Calculated properties

oxygen vacancy in amorphous InGaZnO4 (cooling rate 3 K/ps), 168-atom cell, configuration 2 / DD-PBE0 + transition-state theory with r²SCAN prefactors (remark: a learned potential made the glass; not checked against measurements; corrected for the glass's own relaxation) / activation energy of diffusion for the defect in the +2 charge state, 100–400 °C 1.69 eV / log₁₀(D₀ / cm² s⁻¹) for charge state +2, 100–400 °C 0.9